Formula	Symmetry	Case	Theory	Remark	Result
tetragonal Cu₂MnSiS₄(100)	I-42m	13.2 Å film	PBEsol	-	surface energy γ 0.96 J/m^2
B20 NiSi	P213	Ga substituting for Si, 12.5% Ga	optB88-vdW	-	density of states N(E) averaged over approximately E_F ± 0.4 eV 0.328 states/eV per atom
hexagonal Ca₃BSbO₃	P6₃/mmc	Cl_O, 1 in 18	r2SCAN	doubtful	total spin moment per cell 1 μ_B
alpha-Cu₃V₂O₈	-	Fe_V, 1 in 4	SCAN+rVV10	-	total spin moment per cell 7 μ_B; largest single-site spin moment (m_max) 0.882 μ_B
tetragonal Fe₇Si(100)	I4/mmm	7.9 Å film	HSE06	doubtful: it includes the strain energy of another functional's geometry	surface energy γ 2.03 J/m^2
Ti4Pt4GeSi3	I-42m	neutral Pt-on-Ti antisite (site 2 of 2), 24-atom cell	r²SCAN+D3(BJ)	-	computed max. energy gap near E_F 0.370 eV; computed energy of the lowest unoccupied state relative to the highest occupied state 0.000 eV
Rb2CdCl2Br2	I4/mmm	Se substituting for Br, 1 in 10	PBEsol+D3	-	total spin moment per cell 1 μ_B; largest single-site spin moment (m_max) 0.836 μ_B
monoclinic La₂YCo₉	C2/m	Fe_Co (12-fold site), 1 in 27	PBEsol	-	a-axis lattice constant 8.530 Å; length of lattice vector b 4.914 Å; cell length c 8.699 Å; average nearest-neighbor distance at the 12-coordinate dopant site 2.765 Å; relative change in volume per atom 0.269 %
Mg₂Sc₃Pd₄	-	(0001) thin film, about 9 Å thick (on the ordered crystal's own axes), with Hf for the outermost Sc	rev-vdW-DF2	-	electron work function 3.06 eV
tetragonal MgWPt₂	P4/mmm	-	rVV10	-	density of states N(E) averaged over approximately E_F ± 0.4 eV 0.501 states/eV per atom
LaPdGeN	P4/nmm	-	vdW-DF-cx	-	density of states N(E) averaged over approximately E_F ± 0.2 eV 0.403 states/eV per atom
MgZn2S3	Cmc21	(100) surface, 11.6 Å film	r2SCAN	-	computed minimum direct band gap 3.491 eV